- KNa₂FeO₃ (Pnma, No. 62): r²SCAN+U shifted to the HSE06 gap real part of the refractive index for E ∥ a at 589 nm 1.77, RI at 589 nm (along b) 1.80, RI at 589 nm (along c) 1.81
- Cs₄PoS (P4/mmm, No. 123): r²SCAN+rVV10 shifted to the HSE06 gap refractive index perpendicular to the c axis at 589 nm 2.07, RI at 589 nm (along c) 2.10
- AgCuHgF₆ (P4₂nm, No. 102): r²SCAN shifted to the HSE06 gap refractive index perpendicular to the c axis at 589 nm 0.98, RI at 589 nm (along c) 1.22
- Na₂NbF₆ (P4₂/mnm, No. 136): r²SCAN shifted to the HSE06 gap refractive index perpendicular to the c axis at 589 nm 1.45, RI at 589 nm (along c) 1.47
- Ca₃InN₃ (P6₃/m, No. 176): r²SCAN shifted to the HSE06 gap refractive index perpendicular to the c axis at 589 nm 3.15, RI at 589 nm (along c) 2.56
- C14H20N4S (P21): r²SCAN+rVV10 shifted to the HSE06 gap 589 nm refractive index for polarization 28° off the c-axis 1.89, RI at 589 nm (along b) 2.09, refractive index at 589 nm in a direction 30° from the a axis 2.13
- KH2Cl3 (C2/c): r²SCAN shifted to the HSE06 gap 589 nm refractive index for polarization 36° off the c-axis 1.52, RI at 589 nm (along b) 1.65, refractive index at 589 nm in a direction 13° from the a axis 1.68
- MnO2 (I4/m): r²SCAN+U shifted to the HSE06 gap refractive index perpendicular to the c axis at 589 nm 2.55, RI at 589 nm (along c) 2.72; vs measured: MnO2 (phase not stated): refractive index = 2.25 (at 589 nm); MnO2 (pyrolusite, P42/mnm): refractive index = 2.4 (at 589 nm)
- VSbO₂Cl (P2₁/m, No. 11): r²SCAN+U shifted to the HSE06 gap principal refractive index at 589 nm (axis close to the bc-plane normal) 2.24, 589 nm refractive index for polarization 5° off the c-axis 2.37, RI at 589 nm (along b) 2.38
- Rb₂GeSi₃O₉ (P6₃/m, No. 176): r²SCAN shifted to the HSE06 gap refractive index perpendicular to the c axis at 589 nm 1.64, RI at 589 nm (along c) 1.65
- Pb(XeF₂)₃(PF₆)₂ (C2/m, No. 12): r²SCAN+rVV10 shifted to the HSE06 gap RI at 589 nm (along b) 1.60, 589 nm refractive index for polarization 25° off the c-axis 1.60, refractive index at 589 nm in a direction 15° from the a axis 1.73
- Bi2OSe2 (P4/nmm): r²SCAN+rVV10 shifted to the HSE06 gap refractive index perpendicular to the c axis at 589 nm 4.44, RI at 589 nm (along c) 3.68